Relaxed structures from a DFT study of Ti on Al's site near the interface of amorphous Al2O3 on amorphous InGa3Zn2O8

They can include metastable forms and reference structures, such as a clean host or a free molecule. Learned potentials proposed many of the starting structures, and made any amorphous part.

A periodic cell (Al51Ga30In10O158TiZn20, net moment 1 μB), relaxed in HSE06:
270
Lattice="11 0 0 0 11 0 0 0 25.3497" pbc="T T T"
Ga 8.366 3.938 0.221
O 7.862 9.368 0.217
O 0.27 9.903 0.27
In 2.524 3.903 0.406
Zn 7.534 0.312 0.7
Zn 3.584 0.687 0.673
O 5.604 7.196 0.698
Ga 5.536 5.246 0.947
Ga 9.577 9.086 0.92
Ga 3.432 7.338 0.985
O 3.68 5.471 1.119
O 8.943 5.492 1.14
O 5.783 3.192 1.197
In 10.972 6.192 1.236
O 1.505 7.72 1.174
O 8.981 2.859 1.593
O 0.335 0.993 1.733
O 2.964 2.309 1.671
Zn 10.93 2.881 1.658
O 3.276 10.123 1.738
Zn 1.431 9.702 1.882
O 8.972 10.544 2.136
O 6.277 0.36 2.191
O 0.74 4.485 2.338
O 9.867 7.801 2.318
Ga 6.042 2.104 2.613
O 5.981 5.525 2.781
Zn 8.294 6.417 2.762
O 3.924 7.821 2.751
Ga 10.277 0.39 3.131
O 7.24 8.008 3.091
Zn 8.689 3.67 3.276
Ga 5.606 7.301 3.322
Ga 3.842 9.883 3.45
Ga 2.823 2.028 3.455
In 7.282 10.013 3.469
O 0.366 9.846 3.583
O 7.277 2.454 3.935
O 4.649 2.551 3.853
Zn 4.767 4.587 3.903
O 0.939 6.738 3.884
Ga 10.701 8.089 3.952
O 2.864 0.364 4.13
Ga 1.257 4.827 4.074
O 9.996 1.845 4.277
O 8.688 5.243 4.294
Zn 2.792 7.145 4.296
O 5.413 9.751 4.376
O 1.757 2.965 4.572
O 3.095 5.221 4.658
O 8.62 10.681 4.943
O 2.95 8.926 5.011
O 5.132 7.221 5.147
Zn 1.591 10.347 5.107
Ga 8.296 1.523 5.209
Ga 5.472 2.461 5.559
O 5.899 4.266 5.614
O 10.015 8.03 5.621
O 0.514 4.703 5.814
Zn 10.693 2.912 5.866
Ga 4.607 8.853 5.958
O 6.632 1.157 6.106
In 7.8 4.982 6.192
Zn 4.8 5.863 6.415
O 8.744 2.858 6.497
In 2.426 3.872 6.523
Zn 10.739 6.348 6.571
O 4.04 2.457 6.731
In 9.11 9.583 6.699
O 0.565 10.308 6.685
O 4.537 10.443 6.973
O 7.09 9.181 7.221
O 0.949 2.474 7.441
O 9.176 5.732 7.448
O 1.323 7.079 7.449
Ga 6.303 10.823 7.381
O 3.613 5.101 7.728
O 6.305 6.013 7.653
Zn 1.495 0.603 7.762
O 4.219 8.052 7.773
Ga 0.85 8.765 7.766
O 8.853 0.265 8.094
Ga 4.441 1.935 8.44
In 8.045 2.226 8.491
O 10.11 8.85 8.457
O 6.125 1.182 8.689
Zn 2.865 6.713 8.682
Ga 3.862 9.792 8.65
In 6.173 7.832 8.77
O 3.154 0.742 8.866
O 2.035 9.543 8.885
Ga 5.458 4.842 8.952
O 7.132 4 9.076
Ga 0.379 2.744 9.222
Zn 8.783 5.134 9.216
O 9.659 3.231 9.53
O 4.5 3.31 9.646
O 5.486 9.72 9.603
O 0.26 0.881 9.7
O 1.637 3.962 9.794
Ga 9.592 10.965 9.799
Ga 9.49 7.925 9.905
O 4.877 6.303 9.971
O 7.769 7.344 9.976
O 10.05 6.244 10.333
Zn 1.938 0.054 10.35
Zn 6.297 0.259 10.556
O 8.222 1.041 10.572
O 2.104 6.936 10.594
Ga 3.088 3.359 10.82
O 9.784 9.49 10.977
In 0.734 5.404 11.123
O 2.996 9.802 11.318
O 2.468 1.748 11.489
In 9.177 2.621 11.684
Zn 7.857 6.333 11.738
Ga 4.457 6.36 11.771
Ga 2.203 8.284 11.875
O 0.07 3.496 11.982
O 3.577 4.663 12.044
O 5.337 1.007 12.077
O 8.229 4.473 12.173
O 6.09 6.906 12.429
Zn 3.681 0.151 12.523
O 10.313 1.082 12.816
Ga 1.093 1.561 12.77
Ga 9.861 9.119 12.831
O 3.501 7.472 12.963
O 8.51 7.857 12.963
O 0.647 8.386 12.989
O 0.618 5.729 13.175
Ga 6.204 1.842 13.421
O 1.978 0.066 13.503
O 8.044 2.113 13.618
Ga 6.753 8.236 13.563
O 5.979 3.652 13.684
Zn 4.098 4.116 13.789
Al 7.765 4.124 13.84
O 6.587 10.032 13.809
Ti 0.128 4.04 13.92
O 1.549 2.778 14.029
Al 0.719 7.085 14.233
O 9.708 10.031 14.427
Ga 9.44 0.948 14.556
O 9.4 4.118 14.708
O 7.453 5.653 14.797
Al 3.75 7.511 14.802
O 4.212 5.714 15.019
O 5.548 1.362 15.138
O 5.768 7.634 15.113
O 3.392 9.307 15.093
Al 2.027 10.479 15.137
O 2.101 6.808 15.238
O 10.348 7.275 15.3
Al 6.501 10.839 15.34
O 3.352 3.445 15.57
Al 5.868 5.821 15.662
Al 8.795 6.466 15.712
O 10.559 1.989 15.773
Al 1.576 2.533 15.831
O 8.092 0.385 15.926
O 0.911 4.296 15.918
Al 2.582 5.16 15.879
Al 9.975 8.987 15.913
O 0.695 9.663 16.035
O 2.326 0.948 16.062
O 8.305 8.197 16.099
Al 4.851 2.697 16.194
Al 9.783 3.547 16.436
O 5.859 4.141 16.497
O 5.773 9.804 16.539
Al 4.104 9.354 16.734
Al 6.636 8.221 16.759
O 8.129 2.874 17.023
O 9.016 5.198 16.977
O 4.089 7.645 17.016
O 6.712 6.386 17.213
Al 7.354 4.444 17.401
Al 8.042 1.202 17.502
O 2.659 5.326 17.623
O 2.95 10.191 17.647
O 4.403 1.935 17.679
O 1.637 2.57 17.783
Al 1.195 9.629 17.77
Al 2.773 1.017 17.925
O 10.281 9.127 18.126
O 10.412 3.475 18.198
Al 2.936 6.994 18.166
O 1.476 7.967 18.239
Al 1.272 4.356 18.321
O 6.626 0.609 18.356
O 9.475 0.83 18.471
O 6.939 8.549 18.485
O 0.993 0.223 18.59
Al 0.035 1.82 18.559
O 0.196 5.745 18.58
Al 9.545 5.086 18.966
Al 7.333 6.85 18.959
Al 10.835 7.452 18.965
O 7.586 4.8 19.116
O 9.079 6.883 19.114
Al 5.227 1.55 19.229
Al 9.563 10.267 19.347
Al 6.469 10.059 19.422
O 4.803 9.364 19.646
O 3.486 0.934 19.679
O 3.547 6.814 19.789
O 6.049 2.915 20.141
O 1.962 4.268 20.065
O 6.045 6.453 20.116
O 8.071 10.113 20.229
O 0.575 1.908 20.262
Al 1.088 0.159 20.483
Al 6.227 4.708 20.539
O 5.805 0.468 20.641
Al 4.994 7.848 20.639
O 2.19 9.745 20.598
O 9.877 4.705 20.681
O 0.283 7.496 20.681
Al 3.865 10.468 20.684
Al 3.028 5.505 20.823
O 10.54 10.34 20.777
Al 1.402 3.053 21.246
O 4.45 4.601 21.39
Al 6.663 1.825 21.489
Al 0.138 5.831 21.539
Al 1.818 8.155 21.536
O 6.348 8.635 21.57
O 1.895 6.26 21.935
O 3.683 8.221 21.887
Al 7.711 9.598 21.889
O 8.338 2.359 21.975
O 7.269 4.885 22.04
Al 8.955 4.226 22.147
O 1.101 0.409 22.277
O 2.771 2.457 22.255
O 0.51 3.999 22.397
O 4.001 10.942 22.485
Al 10.72 10.188 22.592
Al 4.219 3.391 22.661
O 9.191 9.069 22.716
O 5.707 2.458 22.849
O 9.867 6.041 22.767
O 7.2 0.117 22.851
Al 2.569 0.832 23.045
O 0.903 8.834 23.036
Al 6.651 5.78 23.444
O 5.086 6.414 23.411
Al 8.529 1.379 23.465
Al 9.329 7.484 23.541
Al 4.29 7.928 23.485
Al 5.466 10.822 23.514
O 10.029 0.489 23.869
O 9.322 3.775 23.939
O 7.657 7.126 24.024
Al 0.087 3.976 24.067
O 5.466 9.159 24.128
O 4.106 3.49 24.418
O 2.96 8.035 24.637
O 2.148 0.562 24.695
Al 5.762 2.596 24.77
O 6.694 4.6 24.831
Al 1.125 8.398 24.778
O 5.171 0.868 24.902
O 7.58 1.918 24.867
O 0.967 5.158 25.012
O 10.34 7.711 24.983
O 0.561 2.602 25.066
Al 6.65 8.202 25.05
Al 0.438 0.76 25.218

A periodic cell (Al51Ga30In10O158TiZn20, charge -1), relaxed in HSE06:
270
Lattice="11 0 0 0 11 0 0 0 25.3497" pbc="T T T"
O 7.873 9.374 0.168
O 0.276 9.916 0.25
Ga 8.337 3.97 0.256
In 2.514 3.913 0.431
Zn 7.554 0.313 0.647
O 5.576 7.205 0.599
Zn 3.591 0.681 0.679
Ga 5.528 5.258 0.925
Ga 9.582 9.095 0.905
Ga 3.452 7.37 0.954
O 3.678 5.494 1.081
O 8.97 5.532 1.067
O 1.524 7.742 1.138
O 5.807 3.209 1.172
In 0.009 6.211 1.238
O 9 2.888 1.58
O 0.344 0.985 1.748
O 2.988 2.301 1.658
Zn 10.942 2.87 1.698
O 3.285 10.093 1.702
Zn 1.428 9.718 1.885
O 6.29 0.366 2.138
O 8.99 10.559 2.081
O 0.811 4.479 2.281
O 9.885 7.809 2.296
Ga 6.058 2.105 2.591
O 6 5.545 2.738
Zn 8.307 6.412 2.73
O 3.958 7.82 2.723
O 7.253 8.026 2.99
Ga 10.264 0.374 3.16
Zn 8.748 3.63 3.322
Ga 5.638 7.314 3.323
Ga 2.847 2.022 3.449
Ga 3.861 9.866 3.42
In 7.303 10.03 3.43
O 0.378 9.838 3.583
O 4.669 2.544 3.832
O 0.964 6.734 3.795
O 7.295 2.442 3.906
Zn 4.812 4.587 3.893
Ga 10.716 8.073 3.946
Ga 1.292 4.826 4.041
O 2.878 0.344 4.094
O 9.999 1.908 4.23
O 8.708 5.26 4.26
Zn 2.812 7.142 4.257
O 5.441 9.735 4.333
O 1.773 2.971 4.544
O 3.124 5.231 4.621
O 8.706 10.695 4.861
O 2.992 8.907 4.989
O 5.199 7.212 5.135
Zn 1.627 10.319 5.107
Ga 8.311 1.526 5.202
Ga 5.484 2.448 5.552
O 5.918 4.255 5.584
O 10.062 8.011 5.629
O 0.538 4.734 5.773
Zn 10.691 2.953 5.861
Ga 4.663 8.849 5.936
O 6.649 1.125 6.06
In 7.833 5.001 6.178
Zn 4.848 5.847 6.402
O 8.743 2.883 6.477
In 2.449 3.884 6.5
Zn 10.772 6.338 6.608
O 4.038 2.433 6.712
In 9.136 9.582 6.671
O 0.634 10.291 6.713
O 4.584 10.435 6.96
O 7.112 9.151 7.181
O 0.947 2.52 7.431
Ga 6.363 10.817 7.377
O 9.212 5.712 7.476
O 6.352 5.977 7.642
O 1.314 7.06 7.564
Zn 1.531 0.67 7.688
O 3.657 5.085 7.723
O 4.27 8.034 7.724
Ga 0.873 8.773 7.829
O 8.804 0.271 8.044
Ga 4.435 1.913 8.426
In 8.037 2.252 8.478
O 10.12 8.932 8.525
Zn 2.954 6.733 8.648
Ga 3.903 9.767 8.622
O 6.123 1.175 8.678
In 6.221 7.807 8.745
O 3.144 0.706 8.844
Ga 5.462 4.816 8.954
O 2.113 9.416 8.975
Ga 0.357 2.728 9.207
O 7.131 3.998 9.175
Zn 8.777 5.167 9.252
O 9.652 3.233 9.577
O 5.507 9.68 9.609
O 0.25 0.856 9.684
O 4.474 3.274 9.657
Ga 9.586 10.908 9.739
O 1.598 3.917 9.902
O 4.879 6.301 9.935
Ga 9.518 7.916 9.944
O 7.816 7.244 9.965
Zn 1.922 10.997 10.298
O 10.156 6.266 10.369
Zn 6.313 0.239 10.539
O 8.22 0.988 10.567
O 2.335 6.924 10.768
Ga 3.089 3.299 10.851
O 9.755 9.468 11.033
In 0.841 5.469 11.129
O 2.988 9.832 11.378
O 2.437 1.701 11.55
In 9.089 2.607 11.643
Zn 7.705 6.306 11.735
Ga 4.269 6.43 11.695
Ga 2.201 8.356 12.001
O 5.344 1.027 12.071
O 10.913 3.654 12.09
O 3.51 4.661 12.052
O 8.154 4.465 12.181
O 5.955 6.938 12.4
Zn 3.709 0.162 12.534
Ga 1.105 1.385 12.827
O 10.296 1.151 12.863
Ga 9.785 9.064 12.857
O 8.424 7.814 13.016
O 0.6 8.344 13.036
O 3.458 7.507 13.091
O 0.756 5.699 13.31
Ga 6.182 1.829 13.444
Ga 6.656 8.235 13.539
O 2.01 10.98 13.587
O 8.021 2.115 13.659
O 5.964 3.637 13.746
Ti 0.132 4.069 13.83
Al 7.752 4.092 13.844
Zn 4.123 4.176 13.767
O 6.523 10.027 13.832
O 1.414 2.737 14.014
Al 0.749 7.117 14.329
O 9.69 10.027 14.436
Ga 9.414 0.945 14.585
O 9.469 4.07 14.647
O 7.466 5.599 14.832
Al 3.76 7.526 14.897
O 4.196 5.71 15.064
O 5.776 7.609 15.149
O 5.515 1.348 15.162
O 3.426 9.306 15.205
Al 2.066 10.455 15.241
O 10.329 7.273 15.324
O 2.101 6.84 15.364
Al 6.464 10.826 15.366
O 3.309 3.433 15.533
Al 5.865 5.799 15.677
Al 8.763 6.492 15.739
O 10.548 1.961 15.85
Al 1.527 2.538 15.832
O 0.88 4.311 15.823
O 8.065 0.373 15.938
Al 2.572 5.146 15.883
Al 9.959 8.998 15.92
O 2.305 0.977 16.081
O 8.304 8.212 16.141
O 0.68 9.649 16.066
Al 4.811 2.696 16.191
Al 9.784 3.542 16.431
O 5.826 4.133 16.531
O 5.777 9.787 16.584
Al 6.637 8.212 16.788
Al 4.12 9.344 16.867
O 8.121 2.871 16.991
O 9.025 5.184 16.952
O 4.103 7.621 17.072
O 6.738 6.367 17.216
Al 7.349 4.433 17.394
Al 8.006 1.201 17.511
O 2.635 5.291 17.63
O 2.898 10.214 17.646
O 4.376 1.945 17.69
O 1.611 2.604 17.779
Al 1.161 9.629 17.808
Al 2.743 1.044 17.937
O 10.396 3.493 18.2
Al 2.901 6.964 18.166
O 10.276 9.134 18.169
O 1.465 7.966 18.267
O 6.604 0.601 18.372
Al 1.267 4.354 18.381
O 9.454 0.854 18.464
Al 0.004 1.831 18.543
O 6.925 8.514 18.521
O 0.96 0.245 18.586
O 0.197 5.753 18.581
Al 9.545 5.082 18.952
Al 7.323 6.82 18.981
Al 10.818 7.454 18.987
O 7.594 4.774 19.112
O 9.07 6.868 19.108
Al 5.219 1.534 19.232
Al 9.559 10.307 19.356
O 4.715 9.346 19.542
Al 6.437 9.991 19.508
O 3.424 0.951 19.683
O 3.526 6.783 19.782
O 1.952 4.273 20.096
O 6.018 6.408 20.11
O 0.554 1.935 20.247
O 6.068 2.855 20.175
O 8.074 10.199 20.228
Al 1.087 0.187 20.476
Al 6.214 4.653 20.543
O 5.706 0.415 20.62
Al 4.955 7.833 20.562
O 2.163 9.754 20.583
O 9.893 4.725 20.668
O 0.257 7.489 20.707
Al 3.855 10.471 20.663
O 10.538 10.368 20.782
Al 3.028 5.502 20.854
Al 1.397 3.039 21.261
O 6.359 8.722 21.341
O 4.442 4.569 21.377
Al 6.68 1.705 21.549
Al 1.8 8.181 21.535
Al 0.141 5.824 21.563
O 3.685 8.246 21.84
O 8.355 2.389 21.939
Al 7.698 9.66 21.88
O 7.273 4.891 22.024
O 1.893 6.276 21.951
Al 8.947 4.24 22.098
O 1.09 0.453 22.265
O 2.766 2.465 22.266
O 0.501 4 22.398
O 3.964 10.936 22.477
Al 10.702 10.238 22.597
Al 4.223 3.381 22.667
O 9.174 9.098 22.708
O 7.098 0.154 22.751
O 9.844 5.995 22.798
O 5.707 2.457 22.851
Al 2.559 0.838 23.049
O 0.893 8.874 23.02
O 5.081 6.424 23.293
Al 6.642 5.795 23.414
Al 4.283 7.931 23.444
Al 9.328 7.497 23.525
Al 5.443 10.839 23.486
Al 8.749 1.748 23.556
O 10.056 0.572 23.885
O 9.329 3.615 23.91
O 7.642 7.155 23.958
O 5.494 9.152 24.031
Al 0.102 3.977 24.076
O 4.109 3.501 24.42
O 2.964 8.055 24.592
O 2.152 0.565 24.696
Al 5.753 2.583 24.762
O 6.71 4.64 24.806
Al 1.129 8.424 24.763
O 5.16 0.861 24.888
O 7.569 1.947 24.86
O 0.965 5.181 24.982
O 10.349 7.729 24.951
Al 6.655 8.224 25.011
O 0.585 2.617 25.08
Al 0.457 0.771 25.247
